First-principles data

1. amorphous SiO<sub>2</sub> slab with 2.1 –OSiMe3/nm² and 2.1 OH/nm² on its surface, surface Si atom (bonded to O and 2 C, and to O of the adsorbate; 1.7 Å below the adsorbate-free surface's top heavy atom) beside reacted butanal (turned into C5H11O (with CH3 from the slab, on Si)), at a coverage of 0.69/nm²: r2SCAN+rVV10 (remark: one small patch, and a learned potential made the glass; the surface is metastable, as it has a lower form; other products may be lower) interatomic distance between bonded Si and O atoms 1.65 Å, min. Si-C bond distance 1.85 Å, max. Si-C bond distance 1.86 Å, Si–O bond length to the adsorbate 1.64 Å